DFT results

PBEsol, from the optical spectrum predicts that AlGa2Mg2 [P4/mbm] (wavelength: 250, thickness: 10) has a plasma energy of the free electrons of 7.70 eV.